Calculated properties

| Compound | Symmetry | Case | Method | Remark | Result |
|---|---|---|---|---|---|
| YCuGa5 | P4/mmm | - | DFT (LDA) | - | calculated E_g 0.0 eV |
| NbNi2Si2 | I4/mmm | lattice parameters set to ZrNi2Si2 values | DFT-HSE06 | - | near-Fermi-level density of states (DOS, window half-width ≈ 0.2 eV) 0.338 states/eV per atom |
| Mg2Cd3S3Te2 | R3m | -0.8% axial strain in the [11-20] direction | DFT-PBEsol | without LO-TO splitting | highest optical phonon frequency at Γ 363 1/cm |
| TiPb | Cmcm | - | HISS | - | near-Fermi-level density of states (DOS, window half-width ≈ 0.2 eV) 0.306 states/eV per atom; mean Fermi velocity ⟨v_F⟩ 3.649 10⁵ m/s |